Computed values

| crystal | case | method | remark | chain tilt angle from the surface normal [deg] |
|---|---|---|---|---|
| clean Cu(111) | ordered monolayer of the phosphonic acid C10H6F17O3P (R-PO(OH)2 → RPO3H* + ½ H2, R = 1H,1H,2H,2H-perfluorodecyl), molecular coverage 3.04 nm⁻², 1 per periodic cell | rev-vdW-DF2 | this kind of calculation missed its lab check; such tilts were far too large | 39 |
| clean W(110) | ordered monolayer of the carboxylic acid C12H24O2 (R-COOH → RCOO* + ½ H2, R = undecyl), molecular coverage 3.54 nm⁻², 1 per periodic cell | rev-vdW-DF2 | this kind of calculation missed its lab check; such tilts were far too large; a carboxylate has bent over, and binds through its carbon too | 53 |
| unmodified TiN (100) surface | ordered monolayer of the amine C18H39N (R-NH2 → RNH2*, R = octadecyl), molecular coverage 3.74 nm⁻², 1 per periodic cell | rev-vdW-DF2 | this kind of calculation missed its lab check; such tilts were far too large | 51 |
| bare Mo(110) | ordered monolayer of the phosphonic acid C6H6F9O3P (R-PO(OH)2 → RPO3H* + ½ H2, R = 1H,1H,2H,2H-perfluorohexyl), 3.58 molecules per nm², 1 per cell | rev-vdW-DF2 | this kind of calculation missed its lab check; such tilts were far too large | 33 |
| clean alpha-Al2O3 (0001) | ordered monolayer of the phosphonic acid C6H6F9O3P (R-PO(OH)2 → RPO3H* + H*, R = 1H,1H,2H,2H-perfluorohexyl, H* on a surface anion), molecular coverage 2.56 nm⁻², 1 per periodic cell | rev-vdW-DF2 | this kind of calculation missed its lab check; such tilts were far too large; protons moved, so the layer isn't quite the equation's product; includes a rearrangement of the surface | 62 |
| unmodified Cu2O (111) surface | ordered monolayer of the thiol C10H5F17S (R-SH → RS* + H*, R = 1H,1H,2H,2H-perfluorodecyl, H* on a surface anion), molecular coverage 3.23 nm⁻², 1 per periodic cell | rev-vdW-DF2 | this kind of calculation missed its lab check; such tilts were far too large; a non-stoichiometric surface may be more stable; includes a rearrangement of the surface | 39 |
| bare Ru(0001) | ordered monolayer of the phosphonic acid C6H7O3P (R-PO(OH)2 → RPO3H* + ½ H2, R = phenyl), 3.17 molecules per nm², 1 per cell | rev-vdW-DF2 | this kind of calculation missed its lab check; such tilts were far too large | 4 |
| clean Au(111) | ordered monolayer of the phosphonic acid C8H19O3P (R-PO(OH)2 → RPO3H* + ½ H2, R = octyl), molecular coverage 3.43 nm⁻², 1 per periodic cell | rev-vdW-DF2 | this kind of calculation missed its lab check; such tilts were far too large; without the herringbone reconstruction | 54 |
| bare Co(0001) | ordered monolayer of the alcohol C8H18O (R-OH → RO* + ½ H2, R = octyl), 3.81 molecules per nm², 1 per cell | rev-vdW-DF2 | this kind of calculation missed its lab check; such tilts were far too large | 46 |
| pristine anatase TiO2(101) | ordered monolayer of the phosphonic acid C10H6F17O3P (R-PO(OH)2 → RPO3H* + H*, R = 1H,1H,2H,2H-perfluorodecyl, H* on a surface anion), molecular coverage 2.58 nm⁻², 1 per periodic cell | rev-vdW-DF2 | this kind of calculation missed its lab check; such tilts were far too large | 49 |
| bare Rh(111) | ordered monolayer of the phosphonic acid C12H27O3P (R-PO(OH)2 → RPO3H* + ½ H2, R = dodecyl), 3.22 molecules per nm², 1 per cell | rev-vdW-DF2 | this kind of calculation missed its lab check; such tilts were far too large | 53 |
| clean Ir(111) | ordered monolayer of the thiol C12H26S (R-SH → RS* + ½ H2, R = dodecyl), molecular coverage 3.93 nm⁻², 1 per periodic cell | rev-vdW-DF2 | this kind of calculation missed its lab check; such tilts were far too large | 46 |
| bare monoclinic HfO2(-111) | ordered monolayer of the phosphonic acid C8H19O3P (R-PO(OH)2 → RPO3H* + H*, R = octyl, H* on a surface anion), 2.29 molecules per nm², 1 per cell | rev-vdW-DF2 | this kind of calculation missed its lab check; such tilts were far too large; protons moved, so the layer isn't quite the equation's product | 70 |
| clean Ta(110) | ordered monolayer of the thiol C10H5F17S (R-SH → RS* + ½ H2, R = 1H,1H,2H,2H-perfluorodecyl), molecular coverage 2.61 nm⁻², 1 per periodic cell | rev-vdW-DF2 | this kind of calculation missed its lab check; such tilts were far too large | 54 |
| (101)-oriented α-cristobalite SiO2 with 4.9 × 10¹⁴ single ≡Si-OH groups per cm² | ordered monolayer of the silanetriol C12H28O3Si (O-H* + R-Si(OH)3 → O-Si(OH)2R* + H2O, R = dodecyl), molecular coverage 2.45 nm⁻², 1 per periodic cell | rev-vdW-DF2 | this kind of calculation missed its lab check; such tilts were far too large; the silanes aren't cross-linked | 63 |
| bare (001)-oriented monoclinic WO3 surface | ordered monolayer of the sulfonic acid C6H6O3S (R-SO3H → RSO3* + H*, R = phenyl, H* on a surface anion), molecular coverage 1.84 nm⁻², 1 per periodic cell | rev-vdW-DF2 | this kind of calculation missed its lab check; such tilts were far too large; protons moved, so the layer isn't quite the equation's product | 61 |